rhombohedral CuZn6Be8InS16 in #160 by DFT-r2SCAN → magnetic moment 0.00 Bohr magnetons per atom